When Pt2Fe5Pd (space group I4/mmm) is calculated with vdW-DF-cx (remark: doubtful: it includes the strain energy of another functional's geometry), the energy of mixing from PtPd3 and PtFe3 in the Pm-3m structure is -34.84 meV/atom.
When PtFe2Pd (space group P4/mmm) is calculated with GGA-PBEsol (remark: doubtful: the cell and its end members may not have kept one structure), the energy of mixing from PtPd3 and PtFe3 in the Pm-3m structure is -91.69 meV/atom.
We ran r²SCAN on intermetallic Pt2FePd5 (space group No. 139) (remark: doubtful) and found that its energy of mixing from PtPd3 and PtFe3 in the Pm-3m structure is -68.75 meV/atom.